Computed values

DFT (r2SCAN) gives Si: silicon with 1 C, 1 O and 1 H added, in charge state −1, structure aa8f55 a ΔE vs. initial structure of -0.47 eV.

PBEsol predicts that HfO2: monoclinic HfO2 with 3 H added, in charge state +1, structure 3cee5e has a ΔE vs. initial structure of -0.58 eV.